Simulation summary

a free-standing (110) film of 4 cation layers cut from α-PbO2-type (Pbcn) TiO2, indexed on a 4.5 × 5.5 × 4.9 Å cell, bare
functional: r2SCAN on r2SCAN+rVV10 geometries
remark: not checked against measurements; these methods wrongly put other TiO2 phases below rutile
energy relative to the bulk rutile (P42/mnm) phase: 298.5 meV per cation
energy of the crystal that it was cut from relative to the bulk rutile (P42/mnm) phase: -19.5 meV per cation